Computed values

## NbGaCl6 (space group R-3)
PBEsol results
shear modulus (Hill average): 6.59 GPa
Young's modulus (Hill average): 16.33 GPa
elastic constant C11: 19.06 GPa
elastic constant C12: 3.76 GPa
elastic constant C13: 7.07 GPa

## Ag6Ga (space group C2/m)
MACE-MPA-0 (machine-learned potential) results
shear modulus (Hill average): 19.74 GPa
Young's modulus (Hill average): 54.55 GPa
Poisson's ratio (Hill average): 0.381
longitudinal speed of sound in a polycrystal: 3.281 km/s
transverse speed of sound in a polycrystal: 1.437 km/s
elastic Debye temperature: 185.1 K

## As3B4Ga2Sb3 (space group No. 156)
PBEsol results
shear modulus (Hill average): 66.76 GPa
Young's modulus (Hill average): 161.6 GPa
elastic constant C11: 187.5 GPa
elastic constant C12: 46.37 GPa
elastic constant C13: 37.99 GPa

## In2GaBAs4 (space group Pmm2)
PBEsol results
shear modulus (Hill average): 36.60 GPa
Young's modulus (Hill average): 93.47 GPa
Poisson's ratio (Hill average): 0.277
Vickers hardness (empirical estimate): 5.526 GPa
longitudinal speed of sound in a polycrystal: 4.611 km/s
transverse speed of sound in a polycrystal: 2.561 km/s